Simulation summary

HSE06 run on RuPt7Al8 (#221) (remark: doubtful: it includes the strain energy of another functional's geometry) finished: energy of mixing from RuAl and PtAl in the Pm-3m structure = -25.49 meV/atom